DFT results

[PET-MAD (a learned potential, unrelaxed)] Si/amorphous Ti0.50Si0.50 interface (sample 14) with Se in place of Si at site 4 of layer 2 (neighboring atoms: 3 Ti and 3 Si): segregation energy from the bulk = -0.725 eV
[r²SCAN (our DFT code, on a learned potential's structure, coarse mesh)] a Σ5 twist (100) grain boundary in Cu, second form: boundary energy = 1.11 J/m²
[PET-MAD (a learned potential)] P jump along Si(0)-Si(2+)-O in model A of the SiO2/Si(111) interface (entry 20, Si-Si bond length 2.39 Å, Si-O-Si bond angle 135°) at an applied strain of -7.0%: formation energy relative to the atom in crystalline Si = 2.18 eV, energy change in the hop = 1.44 eV
[PET-MAD (a learned potential)] S-segregated Σ5(210) boundary in Cu (interstitial position 3): segregation energy per defect = -1.03 eV, excess volume = 1.27 Å
[PET-MAD (a learned potential)] Si hopping along Si⁰-Si²⁺-O at a Si(110)/SiO2 interface, model C (entry 49: Si-Si 2.38 Å, Si-O-Si 141°) at -5.0% strain: formation energy relative to the atom in crystalline Si = 4.45 eV, migration barrier = 0.167 eV
[PET-MAD (a learned potential)] O on Ni/Ni/Co(0001) (ε = +1.5%): O adsorption energy at 1/4 ML = -3.60 eV, O adsorption energy from 1/4 to 1/2 ML = -2.62 eV, O adsorption energy from 1/2 to 1 ML = -0.855 eV, upright O vibration at 1/4 ML = 542 cm⁻¹
[PET-MAD (a learned potential)] N hopping along Si⁴⁺-O-Si⁴⁺ in amorphous SiO2, model A (across 2: Si-O-Si 123°): energy change in the hop = 0.03 eV, migration barrier = 0.125 eV
[HSE06+SOC] As_Si in the film at the a-Ti0.50(Si,Ge)0.50/Si0.5Ge0.5 interface (sample 15, site 2, neighbors: 1 Ti, 2 Ge, 2 Si): segregation energy from the bulk = -0.904 eV, shift of the electron barrier = -0.165 eV
[CCSD(T) at the basis limit] H3Si–OH bond insertion by Si(OH)2: binding energy of the complex = 11.20 kJ/mol, insertion barrier = 34.70 kJ/mol, reaction energy = -150.62 kJ/mol
[LDA (CP2K, unrelaxed, minimal basis)] Cu Σ3(111) GB (variant 2) + O_i (site 1, 9× cell): specific resistance = 0.3113 fΩ m²
[PET-MAD (a learned potential, unrelaxed)] Si/amorphous Ni0.50Si0.50 interface (sample 3) with Sb in place of Si at site 2 of layer 1 (neighboring atoms: 1 Ni and 3 Si): segregation energy from the bulk = -0.536 eV
[r²SCAN] B substituting for Ge in the amorphous layer at the Ti0.50(Si,Ge)0.50/Si0.5Ge0.5 interface (site 3, coordinated by 4 Ti and 3 Si, wide sample 3): volume added by the dopant = -16.9 Å³, energy left once the dopant is taken out = 0.00029 eV, volume change left once the dopant is taken out, in size = 0.20 Å³
[PET-MAD (a learned potential)] O adsorbed on monolayer Re on W(110) under -1.05% strain: O adsorption energy at 1/4 ML = -4.03 eV, O adsorption energy from 1/4 to 1/2 ML = -4.07 eV, O adsorption energy from 1/2 to 1 ML = -3.53 eV, upright O vibration at 1/4 ML = 494 cm⁻¹
[PET-MAD (a learned potential)] Σ5(310) boundary in a bicrystal of iridium: boundary energy = 1.54 J/m², excess volume = 0.381 Å
[PET-MAD (a learned potential)] a Σ13(510) grain boundary in Mo with its roomy atom taken out and S for its tight atom: segregation energy per defect = -1.24 eV, boundary energy = 1.78 J/m², excess volume = 1.30 Å
[r²SCAN] Mo Σ3(111) with O_i at each of GB sites 1 and 3 (2× cell): segregation energy per defect = -2.00 eV, excess volume = 0.667 Å, specific resistance = 1.088 fΩ m²
[PET-MAD (a learned potential)] (20-23) Ru GB with C solute in interstitial void 1: segregation energy per defect = -1.27 eV, excess volume = 0.355 Å
[PET-MAD (a learned potential)] O/Zr(0001) after exposure to 3 L of O2 at 300 K: adsorption energy of the last O atoms = -6.76 eV, mean O adsorption energy = -6.92 eV
[r²SCAN (VASP, relaxed, spin orbit: False)] Si/amorphous Ti0.50Si0.50 interface (sample 25) with In in place of Si at site 2 of layer 1 (neighboring atoms: 1 Ti and 3 Si): segregation energy from the bulk = -1.89 eV, shift of the electron barrier = 0.184 eV, volume added by the dopant = 6.29 Å³
[PET-MAD (a learned potential, unrelaxed)] In substituting for Si in the film (site 1, 2 Ge and 2 Si neighbors) of the amorphous Ti0.33(Si,Ge)0.67/Si0.5Ge0.5 contact (sample 3): segregation energy from the bulk = 0.0248 eV
[CCSD(T) at the basis limit] H3Si–SiH3 bond insertion by Si(OH)2: insertion barrier = 120.06 kJ/mol, reaction energy = -103.71 kJ/mol, singlet-triplet gap of the attacker = 283.15 kJ/mol
[r²SCAN (VASP, relaxed)] substitutional C on Si site 7, coordinated by 7 Ti, 2 Ge and 1 Si, in the amorphous layer at the Ti0.50(Si,Ge)0.50/Si0.5Ge0.5 interface (wide sample 3): segregation energy from the bulk = -0.969 eV, shift of the electron barrier = 0.0237 eV, volume added by the dopant = -1.38 Å³
[r²SCAN (CP2K, relaxed, mesh: 1, test path: True)] hydrogen diffusion via O–Si⁴⁺–O around site 1 in the -1.5%-strained SiO2/Si(111) interface model E with net charge +1 (∠Si–O–Si = 121° and 128°): formation energy relative to the atom in crystalline Si and a host with the same charge = -1.01 eV, migration barrier = 0.962 eV
[r²SCAN] Mo Σ11(332) GB with a loose-site vacancy: segregation energy per defect = -3.01 eV, boundary energy = 1.95 J/m², excess volume = 0.239 Å, specific resistance = 0.8682 fΩ m²
[PET-MAD (a learned potential, grain ang: 16, relaxed ang: 12)] a Σ3(111) grain boundary in W with B in hole 1, in a 3-fold cell: segregation energy per defect = -2.76 eV, boundary energy = 1.52 J/m², excess volume = 0.421 Å
[LDA (SIESTA, on a learned potential's structure, single-ζ)] (11-22) grain boundary in Ru with a vacancy at the tight site: specific resistance = 0.6921 fΩ m²
[PET-MAD (a learned potential, unrelaxed)] S substituting for Si in the film (site 1, 2 Ti and 4 Si neighbors) of the amorphous Ti0.50Si0.50/Si contact (wide sample 2): segregation energy from the bulk = -1.00 eV
[LDA (SIESTA, on a learned potential's structure, single-ζ)] (10-12) Ru GB with S solute in interstitial void 1: specific resistance = 0.8956 fΩ m²
[a tunnelling model on HSE06 (VASP, unrelaxed)] P for Ge in the film (site 6, with 7 Ti, 1 Ge and 1 Si as neighbours) at a contact of amorphous Ti0.50(Si,Ge)0.50 on Si0.5Ge0.5, sample 4: log10 of the contact resistivity in Ω cm² = -8.75
[HSE06 (CP2K, on relaxed structures, arrangements: 3)] Ge hopping along O-Ge(for Si⁴⁺)-O at a Si(001)/SiO2 interface, model A (around 1: Si-O-Si 118° and 132°): formation energy relative to the atom in crystalline Si = 2.84 eV, energy change in the hop = -0.446 eV
[a tunnelling model on HSE06 (our DFT code, unrelaxed)] silicon contacted by amorphous Ti0.50Si0.50 (wide sample 1) with B in place of Si at site 1 of plane 3 (4 neighboring Si atoms): log10 of the contact resistivity in Ω cm² = -8.42
[ωB97M-V (Psi4)] the insertion of N(NH2) into H3Si-SiH3: insertion barrier = 10.63 kJ/mol, reaction energy = -289.75 kJ/mol, singlet-triplet gap of the attacker = 63.27 kJ/mol